DFT results

Q: What does PET-MAD-S 1.6 (machine-learned potential) give for Y5AgS4 (C2/m, no. 12)?
A: The ΔE_f is -1.86 eV atom⁻¹.

Task: estimate the LDA result for a free-standing 2D crystal of In4Se3S (P2/m, no. 10) (number of layers: 1) (remark: doubtful).
Answer: IP 6.24 eV

Q: What does Stillinger-Weber (force field) give for Zn5HgTe6 (P31m, no. 157)?
A: The G_VRH is 19.25 GPa, the modulus of elasticity (Hill average) is 51.25 GPa, the maximum zone-centre vibrational frequency of the computational cell is 275.5 cm-1, the alloy formation enthalpy from the P63mc parent compounds ZnTe and HgTe is 3.531 meV atom⁻¹, the polycrystalline Poisson's ratio ν (Hill average) is 0.332 and the longitudinal sound velocity v_l (polycrystalline) is 3.530 km s⁻¹.

Task: estimate the r²SCAN result for the Pt_Ag^0 defect in MnPt2Ag (P4/mmm, no. 123) (32-site supercell, all Δμ = 0 relative to the elemental phases).
Answer: defect formation energy -0.02 eV

Task: estimate the r²SCAN result for a neutral H interstitial in YLuGe2O7 (C2) (33-atom cell, from the pure elements) (remark: doubtful: it includes the strain energy of another functional's geometry).
Answer: defect formation energy 2.51 eV

Q: What does LDA give for the (0001) surface of Pt2In3 (P-3m1) (5.5 Å film)?
A: The density of electronic states g(E) within roughly 0.2 eV on either side of the Fermi level is 0.415 states/eV per atom.

Task: estimate the HSE result for Ti4C2AsP (P-6m2).
Answer: calculated VBM–CBM gap 0.00 eV

Task: estimate the PBEsol+DMFT result for inverse Heusler Mn2CoGe.
Answer: largest local d moment surviving at long times in the paramagnet 2.791 μ_B and maximum equal-time d-shell moment 3.111 μ_B

Q: What does vdW-DF2 give for the Ag_Zn defect in B1 ZnO (substituted fraction x = 1/16) (remark: doubtful: it includes the strain energy of another functional's geometry)?
A: The energy of substitution is 3.12 eV.

Task: estimate the DD-RSH-CAM result for the Ag_Si defect in Ba3SiO5 (I4/mcm, no. 140) (substituted fraction x = 1/4).
Answer: calculated widest band gap in the vicinity of the Fermi level 2.456 eV, calculated occupied-unoccupied gap 2.137 eV, net spin magnetisation per cell 1 μ_B and largest atomic spin magnetic moment 0.857 μ_B

Q: What does GGA-PBEsol give for the Gd_In defect in zinc-blende InSb (substituted fraction x = 1/16)?
A: The unit cell dimension a is 6.555 Å, the ⟨d_NN⟩ (dopant site, 4-fold coordination) is 2.982 Å and the per-atom volume change ΔV/V_0 is 1.411 %.

Task: estimate the GGA-PBEsol result for a (100) slab of LaZnAl (Imm2, no. 44) (4.6 Å thick layer).
Answer: density of electronic states g(E) within roughly 0.2 eV on either side of the Fermi level 1.178 states/eV per atom

Task: estimate the WC result for the Al_Y^0 defect in YSc2Al (P4/mmm, no. 123) (32-site supercell, all Δμ = 0 relative to the elemental phases) (remark: doubtful: it includes the strain energy of another functional's geometry).
Answer: defect formation energy 0.08 eV

Q: What does PBEsol+D3 give for the V_Li^0 defect in argyrodite Li6PO5Cl (52-site supercell, all Δμ = 0 relative to the elemental phases) (remark: doubtful: it includes the strain energy of another functional's geometry)?
A: The defect formation energy is 5.08 eV.

Q: What does GGA-PBEsol give for the W_V defect in V4Al5 (I4/mmm, no. 139) (substituted fraction x = 1/12)?
A: The density of electronic states g(E) within roughly 0.4 eV on either side of the Fermi level is 0.733 states/eV per atom.

Q: What does HSE give for the (010) surface of ZnGePAs (Cc) (11.8 Å film)?
A: The average nearest-neighbor distance is 2.347 Å, the film thickness (nucleus to nucleus) is 10.58 Å and the minimum interatomic distance is 2.213 Å.

In the lab, undoped GaAs0.25Sb0.75 (alloy, F-43m) shows a band gap of 0.68 eV (polycrystal, 300 K, optical).
Task: estimate the HSE result for the Al_Ga defect (site 2 of 6) in Ga4AsSb3 (Cm, no. 8) (6.25% Al substitution).
Answer: calculated widest band gap in the vicinity of the Fermi level 0.734 eV and calculated occupied-unoccupied gap 0.734 eV

Task: estimate the r²SCAN result for the V_Ti^0 defect (next to 8 Ti) in Ti4Co3 (R-3, no. 148) (28-atom simulation cell).
Answer: density of electronic states g(E) within roughly 0.4 eV on either side of the Fermi level 0.742 states/eV per atom, spin polarization near E_F 40.72 %, net spin magnetisation per cell 10.42 μ_B and largest atomic spin magnetic moment 1.374 μ_B

Q: What does GGA-PBEsol give for a (11-20) slab of SrLaAsS (R3m, no. 160) (4.3 Å thick layer)?
A: The surface energy σ is 0.83 J m-2.

Q: What does r²SCAN give for Sr2Zn2InGa5 (C2)?
A: The compression modulus is 55 GPa.

Q: What does PET-OMat-S (machine-learned potential) give for Mg2AgPd3Zn2 (Fmmm, no. 69)?
A: The ΔE_f is -0.53 eV atom⁻¹.

Task: estimate the r²SCAN result for a (100) slab of B2NP (Pmn2_1, no. 31) (10.0 Å thick layer).
Answer: IP 5.54 eV

Q: What does r²SCAN give for the N_O defect (3-fold site) in BaZnO2 (Pnma, no. 62) (substituted fraction x = 1/16)?
A: The net spin magnetisation per cell is 1 μ_B and the largest atomic spin magnetic moment is 0.592 μ_B.

Q: What does GGA-PBEsol give for Zn substituting for Pt (site 1 of 4) in CoPt4Ni3Si8 (Pm) (1 in 8)?
A: The energy of substitution is 2.31 eV.

Task: estimate the HSE result for a (11-20) slab of TlCdAsBr6 (P312, no. 149) (3.5 Å thick layer).
Answer: electron affinity 4.00 eV

Task: estimate the GGA-PBEsol result for the Ga_Ge defect in CaNiGe (P4/nmm, no. 129) (substituted fraction x = 1/8).
Answer: density of electronic states g(E) within roughly 0.4 eV on either side of the Fermi level 0.735 states/eV per atom

Q: What does GGA-PBEsol give for Zr2Ti4NbN7 (Immm, no. 71)?
A: The ΔE_f is -1.78 eV atom⁻¹.

Task: estimate the evGW@r2SCAN result for KYSiSe4 (P2_1, no. 4).
Answer: calculated VBM–CBM gap 4.10 eV

Q: What does GGA-PBEsol give for N substituting for Ge in GeSi11 (R3) (1 in 4)?
A: The energy of substitution is 0.88 eV.

Task: estimate the r²SCAN result for the V_Pu^0 defect in PuPt2 (Fd-3m, no. 227) (supercell of 24 atoms, under platinum-rich conditions) (remark: doubtful: it includes the strain energy of another functional's geometry).
Answer: defect formation energy -1.34 eV

Q: What does HSE give for Y3LuCu4C4 (I-42m, no. 121)?
A: The alloy formation enthalpy from the P42/mmc parent compounds YCuC and LuCuC is 0.620 meV atom⁻¹.

Q: What does TM give for the Sn_Pt defect in Pt3Bi2Se2 (I2_13, no. 199) (substituted fraction x = 1/12) (remark: doubtful: it includes the strain energy of another functional's geometry)?
A: The energy of substitution is 1.18 eV.